Crystal & Space group & Method & Volume [Å^3/atom] \\
\hline
RuSb4Y3 & R-3m, rhombohedral & r2SCAN+rVV10 & 26.7 \\
Ni3Pt4 & R3, rhombohedral & DFT-r2SCAN & 13.6 \\
CrNbRuSe6 & Pc, monoclinic & r2SCAN+rVV10 & 20.5 \\
BCN & R-3m & DFT-r2SCAN & 9.6 \\